r2SCAN+rVV10//rev-vdW-DF2 gives the surface reaction CH3I_ads → CH3_ads + I_ads on single-crystal Mo(321) (remark: the same calculation in rev-vdW-DF2 missed its lab check) a barrier height from the adsorbed reactant to the transition state of 0.10 eV and an apparent activation barrier, referenced to the gas-phase reactant of -1.36 eV.
RPBE//rev-vdW-DF2 predicts that the reaction CCHCH2CCCHC* → CHCCCH2CHC* + C* on Ir(111) has a barrier height from the adsorbed reactant to the transition state of 1.47 eV.